* Ir(111), with a quarter layer of O in fcc hollows (2×2), surface Ir atom (bonded to 9 Ir, and to N of the adsorbate; 1.1 Å below the adsorbate-free surface's top heavy atom) beside intact adsorbed HNMe2, coverage 0.98 per nm²: r²SCAN+rVV10 shortest Ir–Ir bond 2.71 Å, longest Ir–Ir bond length 2.79 Å, Ir–N bond length to the adsorbate 2.20 Å